Simulation summary

With r2SCAN, we obtain for Nb$_9$Ni$_4$Ge (space group #140) an E$_f$ of -0.23 eV per atom.

Calculations on Ra2LaReO6 (space group Ima2) with HSE06 yield a computed band gap of 1.81 eV.

Calculations on magnesium orthosilicate (Mg$_2$SiO$_4$) (space group #51) with r2SCAN yield an optical dielectric constant calculated with r2SCAN of 2.86.

Calculations on Ta$_4$As$_3$Te$_2$ (space group #160) with r2SCAN+rVV10 yield a density of 10.94 g/cm³, a decomposition energy (negative if stable) of 30 meV/atom, a cohesive energy (E$_{coh}$) of 5.84 eV per atom and a D(E$_F$) of 0.34 per eV per atom.

With r2SCAN+U, we obtain for K2MnCl2F4 (space group I4/mmm) an E$_f$ of -2.49 eV per atom.

Calculations on MnFePt$_2$ (space group #47) with r2SCAN yield a maximum magnetic moment on an individual atom of 3.96 μB, a saturation magnetic polarisation J$_s$ of 0.00 T, an unsigned degree of spin polarisation at E$_F$ of 0.0 % and an E(lowest non-FM order) − E(FM) of -134 meV per magnetic atom.

With r2SCAN with spin-orbit coupling, we obtain for Cs$_2$HgPb (space group #63) a r2SCAN spin splitting at the valence band maximum of 0.000 meV, a Rashba parameter at the VBM (r2SCAN) of 0.00 eV Å, a r²SCAN spin-splitting energy ΔE at the CBM of 0.000 meV, an α$_R$ (CBM, r2SCAN) of 0.00 eV Å and a valley splitting Δ$_v$ of the valence band edge at the r²SCAN level of 0.000 meV.

With PBE, we obtain for PrFe$_2$B$_6$ (space group #71) a density of 6.36 g/cm³, a decomposition energy (negative if stable) of 13 meV/atom and a D(E$_F$) of 0.36 per eV per atom.